When V_O with NH added, near the amorphous La2O3/amorphous SiO2 interface (in the amorphous La2O3, 0.5 Å away from interface 1) is calculated with TASK (remark: one site in one model; a metastable level in HSE06; the passivant doesn't stay bonded at the defect; includes a wider rearrangement of the stack; involves a charge at which the stack's own anions bond to each other; an unsure charge correction; its depth differs with its charge; the same calculation in HSE06 missed its lab check), the defect level (+5/+4) above EV of a-La2O3 is 1.06 eV.